Calculated properties

We ran PET-OMat-S (machine-learned potential) on SrVO2 in C2/m (remark: doubtful) and found that its isotropic shear modulus μ (Hill approximation) is 72.66 GPa, its VRH Young's modulus is 178.8 GPa, its ν_H is 0.230, its longitudinal sound velocity v_l (polycrystalline) is 6.307 km s⁻¹, its transverse elastic wave velocity in the polycrystal is 3.734 km s⁻¹ and its Debye temperature (elastic) is 516.0 K.

When Fe2Pd3Ni in C2/m is calculated with PET-OMat-S (machine-learned potential), the isotropic shear modulus μ (Hill approximation) is 94.81 GPa, the VRH Young's modulus is 209.2 GPa, the ν_H is 0.103, the longitudinal sound velocity v_l (polycrystalline) is 4.522 km s⁻¹, the transverse elastic wave velocity in the polycrystal is 3.008 km s⁻¹ and the Debye temperature (elastic) is 417.2 K.